r²SCAN on HSE06 geometries gives a sulfur-for-oxygen substitution (S_O) in MgO (charge +1, spin 1/2, about D2h symmetry, nucleus: Mg with 6 O at 2.10 to 2.11 Å, 3.63 Å from the atom with the most spin, mean of 4 alike) (remark: the isotropic part lacks core polarization) an isotropic hyperfine constant a(²⁵Mg) of 0.58 MHz and an axial component b of the ²⁵Mg hyperfine tensor (A∥ = A_iso + 2b) of -0.06 MHz.